DFT results

* LaScGa2 [P4/mmm], +1% uniaxial strain along [001]: PET-MAD-S 1.6 (machine-learned potential) (remark: without LO-TO splitting) highest zone-center phonon frequency 188 cm-1